Calculations on Cs2MnO3 (Cmce) with r2SCAN+U yield a shear modulus G of 14 GPa and a Young's modulus E of 37 GPa.
With r2SCAN+rVV10, we obtain for the SnTe(11-21) surface (P6_3mc) a surface energy per unit area of 0.43 J/m².
With r2SCAN+rVV10, we obtain for K4BaU3O12 (Fmm2) a total magnetic moment per atom of 0.00 μB/atom.
With Boltzmann equation in r2SCAN+rVV10, we obtain for LuInN2 (R-3m) (temperature: 300) a mean phonon thermal conductivity κph at room temperature calculated using r2SCAN with van der Waals corrections of 16.3 W/m-K, a r2SCAN BTE phonon thermal conductivity κph in the direction of poorest heat conduction at room temperature of 13.43 W/m-K, a max/min LTC anisotropy at room temperature (DFT-r2SCAN + BTE) of 1.32, a mean phonon Γ/ω at room temperature (r2SCAN BTE) of 2.16 % and a proportion of κL due to wave-like phonon tunnelling at room temperature (Boltzmann equation, r2SCAN) of 1.31 %.
With r²SCAN, we obtain for Sc3AlN2 (P63/mmc) a crystallographic density Dx of 3.62 g/cm^3, a formation energy ΔEcp relative to the most competing phases of 59 meV per atom, a cohesive energy of the solid of 5.78 eV/atom and an electronic DOS g(EF) of 0.35 per eV per atom.
Calculations on Rb3TbF6 (I4/mmm) with r²SCAN yield an atomic volume of 23.8 Å³ per atom.
Calculations on Be2(BO3)(OH)·H2O (P1) with r²SCAN yield a total magnetic moment per atom of 0.00 μB/atom.
Calculations on the BaSrHgSn(101) surface (P4/nmm) with r²SCAN yield a surface energy per unit area of 0.49 J/m².
With r²SCAN, we obtain for Re3C (R-3c) a crystallographic density Dx of 18.89 g/cm^3, a formation energy ΔEcp relative to the most competing phases of 250 meV per atom, a cohesive energy of the solid of 7.37 eV/atom and an electronic DOS g(EF) of 0.52 per eV per atom.
Calculations on AuSi2Sb3 (Cc) with r²SCAN yield a total magnetic moment per atom of 0.00 μB/atom.
With r²SCAN, we obtain for Li2Ca6Sc4O11 (R-3m) a crystallographic density Dx of 3.36 g/cm^3, a formation energy ΔEcp relative to the most competing phases of 113 meV per atom, a cohesive energy of the solid of 5.72 eV/atom and an electronic DOS g(EF) of 0.26 per eV per atom.
With r2SCAN+rVV10, we obtain for BaBi2OF10 (P-1) a shear modulus G of 21 GPa and a Young's modulus E of 54 GPa.